{"formula": "TiBiSc2O6", "sg": "R3", "xc": "CHGNet 0.3.0 (machine-learned potential)", "lowest optical-branch frequency at the BZ center (negative for an imaginary mode) [1/cm]": 92.80}
{"formula": "Si2C3", "sg": "I-4m2", "case": "under uniaxial strain of +2.4% in the [001] direction, other dimensions fixed", "xc": "PBEsol", "lowest optical-branch frequency at the BZ center (negative for an imaginary mode) [1/cm]": 215.8}
{"formula": "Fe3CoNi8", "sg": "P2/m", "xc": "MACE-MPA-0 (machine-learned potential)", "lowest optical-branch frequency at the BZ center (negative for an imaginary mode) [1/cm]": 114.2}
{"formula": "Hf6AlSiC4", "sg": "P-6m2", "xc": "PET-OMat-S (machine-learned potential)", "lowest optical-branch frequency at the BZ center (negative for an imaginary mode) [1/cm]": 42.93}
{"formula": "CaZrO2F2", "sg": "R3m", "xc": "SevenNet-0 (machine-learned potential)", "lowest optical-branch frequency at the BZ center (negative for an imaginary mode) [1/cm]": 136.3}
{"formula": "Ga3AsSb2", "sg": "I-4m2", "xc": "r²SCAN", "lowest optical-branch frequency at the BZ center (negative for an imaginary mode) [1/cm]": 49.17}
{"formula": "ZrTaSi2", "sg": "P2_1/m", "xc": "PET-OMat-S (machine-learned potential)", "lowest optical-branch frequency at the BZ center (negative for an imaginary mode) [1/cm]": 112.0}
{"formula": "antiperovskite La3InN", "sg": "Pm-3m", "case": "-3% (001) biaxial strain", "xc": "PBEsol", "lowest optical-branch frequency at the BZ center (negative for an imaginary mode) [1/cm]": 73.43}